Calculated properties

AlSb [F-43m], in tension along [110], other stresses relaxed
functional: r²SCAN
lowest phonon frequency (over a small supercell's wavevectors without the translations, negative if imaginary, at 20% tensile strain): 1.65 THz

gas-phase ligand-exchange reaction ZrHF3 + SiH4 → ZrH2F2 + SiH3F
functional: transition-state theory with Eckart tunneling on PBE0-D3(BJ)//ωB97X-D3(BJ)
remark: not checked against measurements
log10 of the rate constant in cm³ molecule⁻¹ s⁻¹ (100 °C, high-pressure limit): -26.7
log10 of the rate constant in cm³ molecule⁻¹ s⁻¹ (200 °C, high-pressure limit): -23.9
log10 of the rate constant in cm³ molecule⁻¹ s⁻¹ (300 °C, high-pressure limit): -22.0
log10 of the rate constant in cm³ molecule⁻¹ s⁻¹ (400 °C, high-pressure limit): -20.7

Ta2C [P-3m1], K migration by the vacancy mechanism, on Ta's site, paired with a vacancy of Ta, rich limits set by the pure elements or spontaneous vacancies, ignoring other compounds
functional: r²SCAN
remark: this method missed its lab check; diffusion in real samples may be far faster
activation energy of diffusion with equilibrium vacancies (Ta-rich): 7.48 eV
activation energy of diffusion with equilibrium vacancies (C-rich): 6.38 eV

reaction Rh(EtCp)(cod)* → Rh(cod)* + (EtCp)* on Rh(111) precovered with 7.6 O per nm², 1.57 nm² cell, cod: 1,5-cyclooctadiene
functional: rev-vdW-DF2
remark: the layer has a lower arrangement that the search missed; the layer rearranges into a higher form than its reference, and a lower one may exist; the search may have missed a lower arrangement of the layer; the saddle is mainly another motion than the bond's breaking
Rh-C distance in the transition state (breaking bond): 2.26 Å
magnitude of the transition state's imaginary frequency (rigid slab): 47 cm-1
net Bader charge on the adsorbate in the transition state: 0.46 e
zero-point correction to the forward barrier: -0.07 eV